Calculations on KBi2CuS4 (Cmc21) with r2SCAN+rVV10 yield a magnetic moment of 0.00 μB/atom.